DFT results

Formula  Space group  Theory  Calculated electronic band gap [eV]
Sc$_3$Rh$_3$SiP$_2$  No. 189  PBEsol  0.00
CsAlGe2Te6  P1  PBE  0.98